{"formula": "TaSe2", "case": "sheet", "xc": "MACE-MPA-0 (machine-learned potential)", "lowest zone-center optical phonon frequency (negative if imaginary) [1/cm]": 128.8}
{"formula": "ordered AlAs0.875Sb0.125", "sg": "Pm", "case": "+2.4% uniaxial strain along [010]", "xc": "TPSS", "hole conductivity effective mass (directional harmonic mean) [m₀]": 0.323}
{"formula": "Cu3Al", "sg": "P-3m1", "case": "at 2 GPa", "xc": "DFT-PBE", "density of states within about 0.2 eV of the Fermi energy [states/eV per atom]": 0.279, "average Fermi velocity [10⁵ m/s]": 7.574}
{"formula": "ordered In0.5Sc0.5N", "sg": "P4/mmm", "xc": "DFT-PBEsol", "remark": "doubtful", "hole conductivity effective mass (directional harmonic mean) [m₀]": 0.528}